## bare monoclinic HfO2(001), O atom (bonded to C, and to Hf of the surface) of intact adsorbed HCOOH, coverage 0.95 per nm²
PBEsol ΔSCF on r²SCAN+rVV10 geometries results
remark: not checked against measurements; the surface is metastable, as it has a lower form; at best metastable, as a reacted form is lower; a bond of the surface opens
O 1s binding energy minus that of O bonded to C in gaseous HCOOH: -1.47 eV

## dangling bond on a Ge atom back-bonded to two Ge and one Si, near the interface between SiO2 and unstrained Si0.25Ge0.75(001), 0.5 Å into the Si0.25Ge0.75 from interface 2, total charge 0, reaction: Ge• + H2O → Ge-OH + H
HISS results
remark: one path at one site in one model; the released atom ends up bonded, not free; an end point may not be fully relaxed; more than one step, with one saddle converged; not checked against measurements
activation energy of the forward reaction: 2.05 eV

## short-circuited W(110)/ZrO2(001)/W(110) capacitor with a polar Pca2_1 film, 8 cation planes thick, bcc W strained to fit the film, abrupt single-domain model, polarization counted from cubic fluorite, with 1/2 F added for each outermost cation at its top interface, polarized toward the top interface
RPBE on r²SCAN+rVV10 geometries results
remark: not checked against measurements; includes any change in the interface's reconstruction
energy change from the stoichiometric interface (relative to F2 at 0 K, uncorrected): -3.41 eV per F added

## single Ta atom adsorbed on the Pt(111) surface at a biaxial tensile strain of 3%
transition-state theory on r²SCAN+rVV10 with PBEsol's prefactor results
remark: not checked against measurements; the slab's magnetism may be an artefact
adatom hop rate per path along the easy diffusion direction at 25 °C: 130000 s⁻¹
adatom hop rate per path along the easy diffusion direction at 100 °C: 4.1e+06 s⁻¹
adatom hop rate per path along the easy diffusion direction at 250 °C: 2e+08 s⁻¹
adatom hop rate per path along the easy diffusion direction at 400 °C: 1.8e+09 s⁻¹

## TiTaN2 (space group I41/amd), F trapped at a vacancy of Ta, F next to 6 N and 2 Ta and 1 Ti, one Ti atom moved from its own site to a site of Ta, including the vacancy's formation, F taken from HF with release of H2, removed Ta referred to the pure element
PBEsol on rescaled r²SCAN geometries results
remark: not checked against measurements; the real crystal is probably full of vacancies, unlike this ideal one
E_sol (no ZPE): 3.50 eV
energy of dissolution (r2SCAN ZPVE included): 3.46 eV

## aqueous cleavage of the In-O bond of In(OH)2(H2O)-OZn(OH)(H2O)2 (a cluster model of an oxide of In, Ga, Zn or Sn, such as IGZO or ITO) by HF with H3O⁺, via initial addition of the incoming ligand to the metal, 1 M etchant as a preformed complex, 3 added explicit waters
r²SCAN-D4/SMD//B3LYP-D4 results
remark: this method missed its lab check; includes the metal's uptake of water; the metal may hold too few waters; forms with a further bridge, which can be much lower, were left out
ΔG_TS1 relative to the sum of the isolated reactants (In–F bond making, T = 25 °C): -85.4 kJ/mol
ΔG of the intermediate vs. separated reactants (bond intact, new ligand other than H2O on the metal, 25 °C): -120.4 kJ/mol
Gibbs free energy of TS2 (In–O bond cleavage with H transfer) relative to the separated reactants at 25 °C: -81.8 kJ/mol
Gibbs free energy of the product complex relative to the separated reactants at 25 °C: -99.5 kJ/mol

## Ge(110) with one F bonded to every outermost Ge atom, etch step Cl2(g) → Cl (on its neighbour Ge) + Cl (on the site's own Ge), with the surface's Ge-Ge (the named bond) parted (the first reaction of Cl2 near the Ge-Ge chain bond of (*Ge)(*GeF)GeF2; once the site has reacted with 1 F2), in-plane supercell area: 1.36 nm2
rev-vdW-DF2//r²SCAN+rVV10 results
remark: not checked against measurements
E_ads before reaction (negative = bound): -0.29 eV
E(product) − E(separated reactants): -2.08 eV

## amorphous In2O3, O atom (bonded to 4 In; 3.52 Å from the defect) at an O vacancy holding one H (charge +1; as H on metal; the missing O was bonded to 4 In; nearest metals In at 2.0 Å, In at 2.4 Å, In at 2.5 Å, In at 2.6 Å and In at 3.4 Å)
LAK on r²SCAN geometries results
remark: such values missed their lab check; a learned potential made the glass
¹⁷O quadrupole coupling constant (C_Q): -1.03 MHz

## hydroxylated α-Al2O3(0001), with 15.3 bridging OH per nm², band of the O-H stretch of hydrogen-bonded OH bonded to three Al (one mode per cell) at the reacting site after the step O-SiMe3* + Al2Me6 → O-Al2Me5* + SiMe4 (earlier: SiMe3(NMe2) binds at O-H and loses NMe2 as HNMe2), 1.4 nm² cell
rev-vdW-DF2 results
remark: such values missed their lab check in r2SCAN+rVV10; the product may have lower forms
harmonic frequency: 3039 cm^-1

## rutile TiO2 with 2 Sc for Ti and 1 O vacancy in 8 formula units, lowest arrangement found, (110) film clamped to the lattice of MoO2, space group Cm
r²SCAN+rVV10 results
remark: not checked against measurements; for one orientation of the dopants; the film keeps a shear from its dopants' order
imposed in-plane lattice strain via the basal cell edge (+ = tensile): 4.55 %
εin-plane imposed through lattice constant c (tensile strain positive): -8.97 %

## hydrogen-terminated silicon (100)-(2×1) with one hydrogen atom at each end of every dimer, band of the antisymmetric B-H stretch of BH2 bonded to B (one mode per cell) at the reacting site after the step Si-H* + B2H6 → Si-B2H5* + H2, slab model with a cell area of 1.2 nm²
r²SCAN+rVV10 results
remark: the product may have lower forms
average bond length for the stretching mode: 1.190 Å
axial component of the bond's Cartesian interatomic force constant: 22.2 eV/Å²

## wurtzite polymorph of GaN with P substituting for 4.17 of every 100 anions, homogeneous ferroelectric switching via the layered hexagonal (h-BN-like) state, Ga48P2N46 supercell, zero external stress
DFT (r2SCAN) results
remark: the same calculation in r2SCAN+rVV10 missed its lab check; real films switch at far lower fields
Ec (intrinsic, max. path slope, forward): 38.0 MV/cm
intrinsic coercive field for backward switching, from the steepest slope of the energy path: 38.0 MV/cm

## antipolar orthorhombic (Pbca) Hf0.5Zr0.5O2 with La on 12.5% of the cation sites and compensating vacancies on 3.12% of the O sites, clamped to the polar phase's (111) plane at 0% biaxial strain, in its own lowest orientation, one quasi-random Hf14Zr14La4O62 cell
DFT (LDA) results
remark: not checked against measurements
calculated E_gap (counting any defect levels): 3.72 eV

## amorphous phase of In-Ga-Zn-O with 3:1:2 cation stoichiometry, O atom (bonded to 3 In and 1 Ga; 3.07 Å from the defect) at an O vacancy holding one H (charge +1; as H on metal; the missing O was bonded to 1 In and 2 Zn; nearest metals Zn at 1.9 Å, Zn at 2.0 Å, In at 2.1 Å, In at 3.3 Å and Ga at 3.4 Å)
LAK on r²SCAN geometries results
remark: such values missed their lab check; a learned potential made the glass
¹⁷O quadrupole coupling constant (C_Q): 3.25 MHz

## polar orthorhombic (Pca21) HfO2 with Y on 12.5% of the cation sites and compensating vacancies on 3.12% of the O sites, in-plane cell vectors of the polar phase's (111) plane scaled by -2% biaxial strain, own orientation of lowest energy, one special quasi-random Hf28Y4O62 cell
r²SCAN+rVV10 results
mean Bader net atomic charge on yttrium: 2.24 e
mean Bader net atomic charge on hafnium: 2.72 e
mean Bader net atomic charge on oxygen: -1.37 e

## reaction Ru(cymene)(chd)* → Ru(chd)* + cymene* on Ru(0001) precovered with 5.7 NH per nm², 1.59 nm² cell, chd: 1,3-cyclohexadiene, cymene: p-cymene
harmonic transition-state theory on RPBE//rev-vdW-DF2 results
remark: the path may rise further; any barrier to entering the layer is left out; only an estimate, as no saddle converged; may be too fast, as any rise to the separated fragments isn't counted
log10 of the reactive sticking coefficient at 300 °C, neglecting site blocking by the layer: -28.3